DFT results

Ru(0001)-p(2×2)-O (θ = 1/4, hcp sites), surface Ru atom (bonded to H, O and 9 Ru; 1.1 Å below the adsorbate-free surface's top heavy atom; one of 2 alike) beside reacted BH3 (split into BH2 (on O and Ru) and H (on Ru)), surface concentration Γ = 0.99 nm⁻²; r²SCAN on r²SCAN+rVV10 geometries (remark: other products may be lower); Bader charge of Ru (ground state): 0.31 e; Bader charge of Ru (with the core hole, counting its charge): -0.02 e; range of the initial-state Ru 3d5/2 shifts over the like atoms (highest less lowest): 0.05 eV